Calculated properties

According to RPBE, a single Mo adatom on W(110) with Ge in a quarter of its top layer (remark: not checked against measurements; the adatom is metastable, as it's lower once it enters or rearranges the surface; the added element's arrangement is assumed) has an Ea for hopping along the fast-diffusion direction of 0.871 eV and an Ea (exchange mechanism, adatom with surface atom) of 0.315 eV. At the r²SCAN+rVV10 level, a single Mo adatom on Cu(111) with Ag in a quarter of its top layer (remark: not checked against measurements; the added element's arrangement is assumed) shows an Ea for hopping along the fast-diffusion direction of 0.345 eV.